Simulation summary

Within HSE06-D3(BJ)//r2SCAN+rVV10, the etch step (*O)Si(OH)3 + H2O(g) + H2O(g) → *OH + H2O(g) + Si(OH)4(g) (H2O breaking the last Si-O back bond, with a second H2O as the proton's relay; once the site has reacted with 2 H2O) on OH-covered SiO2 (101) surface (α-cristobalite model) with 4.9 (Si-O)3Si-OH groups per nm² (periodic surface cell, 1.63 nm² in area) (remark: not checked against measurements) is found to have a pre-reaction coadsorption energy of both molecules, negative when bound of -1.45 eV, a net reaction energy including product desorption, relative to the separated reactants of 0.78 eV, a lowest reaction energy found among the sites, separated reactants to separated products of 0.70 eV, a reaction energy from the separated reactants to the adsorbed products, before desorption of -1.08 eV and an energy change on desorption of both gaseous products of 1.86 eV.
An O self-interstitial in InGaZnO4 (P2/m, No. 10) (Ga and Zn ordered in rows, charge -1, spin 1/2, about Cs symmetry, nucleus: O with 1 Ga at 1.82 Å, 1 O at 2.08 Å, 2 Zn at 2.15 to 2.17 Å and 1 In at 2.31 Å, 2.08 Å from the atom with the most spin) was studied in r2SCAN on HSE06 geometries (remark: this charge is never the stable one; the state is in doubt), where its e²qQ/h for ¹⁷O equals -5.36 MHz and its net unpaired spin inside the atomic Voronoi polyhedron equals 0.435 electrons.
Within r2SCAN+rVV10, the band of the antisymmetric Si-Cl stretch of Cl bonded to Si (one mode per cell) at the reacting site after the step SiH2Cl2(g) → SiHCl2* + H* (at the two atoms of one dimer (bare Si and bare Si)) on clean Si0.5Ge0.5(001)-2×1 (2.5 nm² cell) (remark: the product may have lower forms) is found to have a harmonic frequency of 561 1/cm.
Within r2SCAN+rVV10//rev-vdW-DF2, the Al(C2H5)3Cl + RuCl(CO)3 → Al(C2H5)2Cl + Ru(C2H5)Cl(CO)3 reaction with all species adsorbed on Al-terminated RuAl(100) (remark: this method puts whole depositions too far uphill; a pose with a barely broken bond is lower) is found to have a reaction energy E_rxn, non-interacting separate adsorbates of 0.18 eV.
gaseous Cd(OH)2⁻ (doublet, anion of: dihydroxocadmium) was studied in ωB97X-D3(BJ), where its zero-point vibrational energy (ZPVE) equals 0.649 eV, its lowest normal-mode frequency (harmonic) equals 105 1/cm and its highest harmonic frequency equals 3874 1/cm.
The reaction N-H* + BuCHCH2 → N-(BuCHCH2·H)* (BuCHCH2 = 1-hexene) on amorphous Si3N4 surface with 4.3 NH2 nm⁻² and 4.3 NH nm⁻² (1.16 nm² of surface per supercell) was studied in r2SCAN+rVV10 (remark: one patch of a glass that a learned potential made; the slab has a lower form), where its d_TS(H–C) of the bond formed in the reaction equals 1.43 Å, its d_TS(C–N) of the bond formed in the reaction equals 1.91 Å, its N–H separation at the saddle point for the bond that breaks equals 1.28 Å, its lower bound on ν_imag of the transition state equals 1240 1/cm and its zero-point correction to the TS energy referenced to the separated reactants equals -0.03 eV.
Within DFT-r2SCAN, Sc on Ni's site at the antiphase boundary on (112) in NiAl (Pm-3m, No. 221) (R = 1/2[11-1]) is found to have a net atomic charge of Sc from Bader analysis, site nearest the fault plane of 1.34 e, a shortest interatomic distance from Sc at the site adjacent to the fault plane (closest site) of 2.515 Å, a Bader charge of Sc far from the fault of 1.27 e, a distance between Sc and its closest neighboring atom, far from the fault of 2.637 Å and a relaxation volume far from the fault of 14.0 Å³.
Within PBEsol ΔSCF on HSE06 geometries, an O atom (bonded to 1 Si at 1.65 Å and 2 Hf at 2.11 to 2.27 Å; 2.4 Å from the defect's centre; 0.1 Å into the amorphous SiO2 from the interface) at an O vacancy (charge 0; 0.5 Å into the monoclinic HfO2 from the interface) in a stack of m-HfO2(001)/a-SiO2 heterostructure (remark: atoms' shifts narrowly missed their lab check; one small model of the interface; includes this model's interface dipole) is found to have an E_B(O 1s) − mean E_B(O 1s, interior of defect-free monoclinic HfO2) of 0.88 eV, an initial-state O 1s binding-energy shift with respect to the mean peak position inside the monoclinic HfO2 without the defect of 0.29 eV and a screening part of the O 1s XPS chemical shift, measured from the mean line position within the monoclinic HfO2 with the defect absent of 0.59 eV.
the aqueous cleavage of the Zn-O bond of Zn(OH)(H2O)2-OIn(OH)2(H2O) (a cluster model of an oxide of In, Ga, Zn or Sn, such as IGZO or ITO) by acid hydrolysis with H3O⁺ (explicit solvation by 3 extra waters, 1 molar etchant, hydrolytic mechanism) was studied in ωB97M-V/SMD//B3LYP-D4 (remark: this method missed its lab check; includes the metal's uptake of water; the metal may hold too few waters; forms with a further bridge, which can be much lower, were left out), where its electronic energy of the reactant complex relative to the isolated reactants equals -133.7 kJ/mol, its transition-state electronic energy for Zn–O bond cleavage relative to separated reactants equals -107.5 kJ/mol and its relative electronic energy of the product complex (separated reactants set to zero) equals -117.4 kJ/mol.
gaseous AlMe3 (name: trimethylaluminium (TMA)) was studied in PBE0-D3(BJ)//ωB97X-D3(BJ) (remark: not checked against measurements; the ion is at best metastable), where its adiabatic electron affinity (EA_a) equals 0.00 eV and its anion VDE equals 0.68 eV.
Within rev-vdW-DF2//r2SCAN+rVV10, the reaction Al* + pyridine(g) → Al(py)* (py = pyridine) at a top Al atom (originally bonded to 4 F and 2 O) on AlOF in the amorphous phase (rebuilt surface, 1.39 nm² simulation cell) (remark: not checked against measurements; a state may be metastable; one site of one small amorphous model) is found to have a ligand uptake energy (negative = exothermic) of -1.34 eV.
GaN (wurtzite), Mg content 25% and Si content 25% of cation sites (zero stress, one Ga24Mg12Si12N48 special quasirandom structure (SQS), single-domain) was studied in DFT (LDA) (remark: not checked against measurements), where its stiffness tensor element c11 equals 332 GPa, its stiffness tensor element c12 equals 131 GPa, its stiffness tensor element c13 equals 103 GPa, its stiffness tensor element c33 equals 347 GPa and its stiffness tensor element c44 equals 93 GPa.
O-vacancy defect in a-In-Ga-Zn-O of metal composition In:Ga:Zn = 5:1:3 (atomic) (N = 168 atoms, sample 3) was studied in HISS (remark: a learned potential made the glass; not checked against measurements), where its defect level +2/0 below E_C (positive = below the CBM), with each charge state at its minimum-energy site equals -0.30 eV.
the Si adatom on Hf/Si-terminated CuAl2-type Hf2Si(211) (ideal cut, lowest-energy termination) was studied in RPBE (remark: the same calculation in r2SCAN missed its lab check on pure metals' adatoms; this ideal face wouldn't be stable in equilibrium; the path runs obliquely to this direction), where its diffusion barrier E_m along [-111] equals 1.66 eV and its migration energy perpendicular to [-111] equals 1.66 eV.
Within DFT-r2SCAN, O vacancy with added Cl near the amorphous SiO2/amorphous InGaZnO4 interface (0.7 Å from interface 2 on the amorphous InGaZnO4 side) (remark: one site in one model; shallow levels aren't counted) is found to have a stable charge q between the valence and conduction band edges of a-InGaZnO4 of 1 e.
polar orthorhombic (Pca21) Hf0.5Zr0.5O2 with Ni on 6.25% of the cation sites and compensating vacancies on 3.12% of the O sites (no applied stress, one quasirandom Hf15Zr15Ni2O62 supercell, single-domain homogeneous reversal by way of the T phase (P4_2/nmc)) was studied in DFT-r2SCAN (remark: not checked against measurements; the tetragonal structure is distorted), where its energy of the polarization-reversed state with respect to the starting state, for a fixed dopant arrangement equals 9.5 meV per formula unit and its switched charge density along c divided by two (P_s) equals 43.7 μC cm⁻².